Calculated properties

r²SCAN+rVV10 predicts that a slab model of the orthorhombic Pca21 HfO2 (111) surface (free-standing, 5 cation layers) (polarization along c, H2O adsorbed on both sides, 1 per side per 45 Å² surface cell) (remark: not checked against measurements; sensitive to the arrangement of H; the k-mesh can miss a band edge) has an electron affinity χ of the positively poled surface, referenced to the bulk conduction band minimum of 1.32 eV and an electron affinity of the P− face measured from the bulk E_C of 3.38 eV.
one-shot HSE06 on r²SCAN+rVV10 orbitals and geometries predicts that a free-standing (112) film of 8 cation layers cut from tetragonal (P42/nmc) ZrO2 (indexed on a 3.6 × 3.6 × 5.2 Å cell, with 1 × (O replaced by 2 Cl) on each face per 37 Å² cell) (remark: not checked against measurements; it may have no barrier to the lower form; only metastable; the k-mesh can miss a band edge) has a depth of the bulk conduction band minimum below the mean vacuum level of the two faces of 4.09 eV.